Within r²SCAN, diffusion of interstitial Na in 4H-silicon carbide (P63mc) (singly positive) is found to have a migration barrier (within the (0 0 1) plane) of 2.89 eV and a upper bound on the migration barrier (in all three dimensions) of 3.61 eV.
Within HSE06, Mo migration by the interstitial mechanism in HfO2 (P21/c) (monoclinic, charge +2, unpaired electrons: 2) is found to have a migration barrier (along [1 0 1]) of 2.81 eV.
Diffusion of interstitial Au in zincblende gallium antimonide (singly positive) was studied in RPA+ on r2SCAN's orbitals, where its migration barrier (in all three dimensions) equals 0.32 eV.
Migration of the Cu vacancy in chalcopyrite copper aluminum diselenide (ion charge: 1, path: the easiest) was studied in r2SCAN on a learned potential's paths, where its migration barrier equals 0.84 eV.